Simulation summary

Task: estimate the r2SCAN+U result for Ni<sub>3</sub>Si<sub>4</sub>O<sub>12</sub> in P-1, no. 2.
Answer: largest local moment 1.73 Bohr magnetons, spontaneous magnetization 0.00 T and energetic preference for ferromagnetism over the lowest-lying alternative ordering -12 meV per magnetic atom

Q: What does r²SCAN give for Ti4N3 in C2/m?
A: The magnetic moment per atom is 0.00 μB per atom.

Measurements on Mg3N2 (anti-bixbyite, Ia-3) find a band gap of 2.8 eV.
Q: What does HSE06 give for Mg<sub>3</sub>N<sub>2</sub> (trimagnesium dinitride) in R-3c, no. 167?
A: The theoretical direct band gap is 2.31 eV.

Q: What does r2SCAN+rVV10 give for Ac9Sb4As2N3 in Pnma?
A: The magnetic moment per atom is 0.00 μB per atom.

Q: What does HSE06 give for Y<sub>3</sub>Pa<sub>3</sub>Hf<sub>2</sub>O<sub>16</sub> in C222, no. 21?
A: The theoretical direct band gap is 4.90 eV.

Q: What does r2SCAN+rVV10 give for Ca<sub>2</sub>N (calcium subnitride) in Fd-3m, no. 227?
A: The theoretical energy band gap is 0.00 eV.

Task: estimate the r²SCAN result for Ta<sub>2</sub>FeCo<sub>3</sub>Al<sub>2</sub> in Pn-3m, no. 224.
Answer: largest local moment 1.21 Bohr magnetons, spontaneous magnetization 0.34 T, abs((N_↑ − N_↓)/(N_↑ + N_↓)) at E<sub>F</sub> 96 % and energetic preference for ferromagnetism over the lowest-lying alternative ordering -11 meV per magnetic atom

Q: What does PBEsol give for Pt<sub>2</sub>GeSi in P2<sub>1</sub>/m, no. 11?
A: The K<sub>0</sub> is 177 GPa.

Task: estimate the r²SCAN result for La<sub>6</sub>Nd<sub>4</sub>Ir<sub>23</sub> in C2/m, no. 12.
Answer: mass density 15.65 g/cc and density of states at the Fermi level 0.582 per eV per atom

Q: What does r²SCAN give for the (113) surface plane of HfPt<sub>5</sub>Si in P4/mmm, no. 123?
A: The surface energy γ is 1.95 J m-2.

Task: estimate the HSE06 result for CuHg<sub>8</sub>Cd<sub>7</sub>O<sub>16</sub> in C2/m, no. 12 (remark: the magnetic order is undecided).
Answer: largest local moment 0.77 Bohr magnetons and spontaneous magnetization 0.00 T

Task: estimate the r2SCAN+U result for Mg<sub>35</sub>Mn<sub>4</sub>GeO<sub>40</sub> in Cm, no. 8.
Answer: ΔE<sub>f</sub> -2.86 eV atom⁻¹